formula; space group; case; theory; remark; result
Sc3Y2Ga2N7; #160; pressurized to 6 GPa; HSE06; -; computed direct gap E_g,dir 2.046 eV
W4PtGaS8; #216; -; HSE06; -; mean atomic volume 18 Å³/atom
AgCuZnSiSe4; #82; -; PBEsol+D3(BJ); -; "strong-absorption edge at α = 10 × 10⁴ cm⁻¹ 1.738 eV; reflectance at 589 nm 28.49 %; refractive index at 589 nm 3.159; extinction coefficient at 589 nm 0.609; refractive index at 193 nm 1.992; extinction coefficient at 193 nm 2.075"
Ba3RuO6; C2/m; -; MACE-MPA-0 (machine-learned potential); -; lowest zone-centre optic mode frequency (negative when imaginary) 67.07 cm⁻¹
ScSiSe3; #36; cell parameters taken from ScGeSe3; rev-vdW-DF2; -; computed band gap 0.0 eV
LaNiNb2O7Cl; #123; -; r²SCAN; -; heat of formation -2.8 eV per atom
SrAu2SnSe4; I222; -; MACE-MPA-0 (machine-learned potential); doubtful: it relaxed to a cell whose proportions differ from the given one's by over 8%; heat of formation -0.7 eV per atom
YMn2PbSi; #107; -; PBEsol; not the ground state; "N(E) within ~0.2 eV of E_F 0.547 states/eV per atom; spin polarization near the Fermi level -17.13 %; largest local magnetic moment (spin contribution) 2.194 μ_B; orbital magnetic moment μ_L of the most magnetic species 0.021 μ_B"
Ta6NbMo5; #71; -; r²SCAN; -; "theoretical density 13.62 g/cm3; mean nearest-neighbour distance 2.782 Å; a 4.565 Å; cell parameter along the b axis 6.462 Å; lattice parameter c 13.71 Å; ⟨d_NN⟩ (Nb site, 8-fold coordination) 2.822 Å"
Ta5Sb; #189; -; PBEsol; without LO-TO splitting; highest phonon wavenumber at q = 0 (without LO–TO splitting) 186 cm⁻¹
Ba2CuFeO3S; #129; (100) in-plane biaxial strain of -2.4%; PBEsol; -; "reflectance at 589 nm 24.19 %; refractive index at 589 nm 2.894; extinction coefficient at 589 nm 0.325; refractive index at 193 nm 2.081; extinction coefficient at 193 nm 1.054"
Ni4AgPdSn8; #12; (001) in-plane biaxial strain of -3%; MACE-MPA-0 (machine-learned potential); -; mean atomic volume 20 Å³/atom